compound; space group; system; functional; remark; result
ordered W₀.₅Mo₀.₅O₂; Cm; -; PBE+D3(BJ); -; "shortest bond length from Mo to its first coordination sphere 2.045 angstrom; d_max from Mo to its first coordination shell 2.060 angstrom"
ordered W₀.₅Mo₀.₅O₃; P4mm; under biaxial strain of +1% in the (001) plane; GGA-PBEsol; doubtful; shortest bond length from Mo to its first coordination sphere 1.704 angstrom